PBEsol run on triclinic Sn2TaSb3O12 (#1) finished: reciprocal of the direction-averaged inverse hole effective mass = 1.525 m_e, Voigt–Reuss–Hill shear modulus = 66.11 GPa, Hill Young's modulus E_H = 163.9 GPa, maximum phonon frequency at Γ (simulation cell) = 869.3 cm^-1, mixing energy relative to SnSb2O6 and SnTa2O6 in the C2/c structure = -11.44 meV atom⁻¹, ν (Hill average) = 0.239
r²SCAN+SOC run on orthorhombic YScPdAg (#38) finished: volume per atom = 21.5 Å³/atom
r²SCAN+rVV10 run on rhombohedral ordered InAsS0.5Te2.5 (#160) finished: formation energy from the elements = -0.23 eV atom⁻¹
PBEsol run on PdAuAgIn (I-4m2), -1.2% biaxial strain in the (100) plane finished: volume per atom = 16.8 Å³/atom